Computed values

CH3NC(CH3)(O)NCH2(ads) → CH3NC(CH3)O(ads) + CH2N(ads) on Co(0001) was studied in rev-vdW-DF2, where its TS N···C distance (bond cleavage) equals 1.80 Å, its modulus of the imaginary harmonic frequency of the transition structure on a rigid slab equals 430 cm-1, its net Bader charge of the adsorbate at the transition state equals -1.25 e and its ΔZPE‡ (forward) equals -0.03 eV.